First-principles data

According to r²SCAN+rVV10, La3TiSe6 [Cmc21, No. 36] has an effective density of states for holes at T = 300 K of 6.8e+20 cm⁻³, a separation of the two highest valence bands in the VBM spin channel of 0.00 eV and an energy offset to the valence-band maximum of the other spin channel of 1.44 eV.
According to r²SCAN, gadolinium pyrosilicate (Gd2Si2O7) [P21/c, No. 14] has an effective density of states for holes at T = 300 K of 2.1e+20 cm⁻³, a separation of the two highest valence bands in the VBM spin channel of 0.00 eV and an energy offset to the valence-band maximum of the other spin channel of 0.02 eV.
At the r²SCAN+U level, CaMnF6 [R-3, No. 148] shows an effective density of states for holes at T = 300 K of 1e+21 cm⁻³, a separation of the two highest valence bands in the VBM spin channel of 0.01 eV and an energy offset to the valence-band maximum of the other spin channel of 0.35 eV.
According to r²SCAN, Cu3(OH)2F4 [P21/c, No. 14] has an effective density of states for holes at T = 300 K of 1.8e+20 cm⁻³, a separation of the two highest valence bands in the VBM spin channel of 0.00 eV and an energy offset to the valence-band maximum of the other spin channel of 0.07 eV.